monoclinic BaAgMgF6 (space group C2/m) by r2SCAN meta-GGA -> average QTAIM charge of Ag 1.26 e, average QTAIM charge of Ba 1.74 e, average QTAIM charge of Mg 1.79 e, average QTAIM charge of F -0.80 e